First-principles data

At the DFT (r2SCAN) level, wurtzite-derived zinc titanium nitride shows a shear modulus of elasticity of 61 GPa and a Young's modulus E of 163 GPa.

At the DFT (r2SCAN) level, CuLi2SiO4 (C2/c, monoclinic) shows a shear modulus of elasticity of 50 GPa and a Young's modulus E of 129 GPa.

According to DFT (r2SCAN), AlVTi2 (Cmcm, orthorhombic) has a shear modulus of elasticity of 65 GPa and a Young's modulus E of 166 GPa.

At the DFT (r2SCAN) level, Al2Mn4MoTa (P4/mmm, tetragonal) shows a shear modulus of elasticity of 70 GPa and a Young's modulus E of 175 GPa.

According to r2SCAN+rVV10, In2AuPd (Fm-3m, cubic) has a shear modulus of elasticity of 16 GPa and a Young's modulus E of 47 GPa.

According to r2SCAN+U, WCr3O6 (R-3, rhombohedral) has a shear modulus of elasticity of 94 GPa and a Young's modulus E of 238 GPa.

At the r2SCAN+rVV10 level, Bi3CaSr2Li3 (P63/mcm, hexagonal) shows a shear modulus of elasticity of 28.4 GPa and a Young's modulus E of 67 GPa.

At the r2SCAN+U level, CeBaCl5 (C2/c, monoclinic) shows a shear modulus of elasticity of 14 GPa and a Young's modulus E of 37 GPa.

According to r2SCAN+U, La2Cu2O5 (Pbam) has a shear modulus of elasticity of 51 GPa and a Young's modulus E of 138 GPa.

According to DFT (r2SCAN), palmierite-type barium orthovanadate has a shear modulus of elasticity of 35 GPa and a Young's modulus E of 92 GPa.

At the r2SCAN+U level, Zn4MnO5 (R3m) shows a shear modulus of elasticity of 37 GPa and a Young's modulus E of 102 GPa.

At the DFT (r2SCAN) level, Nb3N (P21/m, monoclinic) shows a shear modulus of elasticity of 45.7 GPa and a Young's modulus E of 128 GPa.

At the DFT (r2SCAN) level, Ni6WTa (Pmm2, orthorhombic) shows a shear modulus of elasticity of 99 GPa and a Young's modulus E of 263 GPa.

According to DFT (r2SCAN), AlGa2Ru4Cr (R-3m, rhombohedral) has a shear modulus of elasticity of 108 GPa and a Young's modulus E of 278 GPa.

According to DFT (r2SCAN), V3O4 (I4/mmm, tetragonal) has a shear modulus of elasticity of 104 GPa and a Young's modulus E of 266 GPa.

According to r2SCAN+U, Mn17Li13O40 (P-1, triclinic) has a shear modulus of elasticity of 63 GPa and a Young's modulus E of 161 GPa.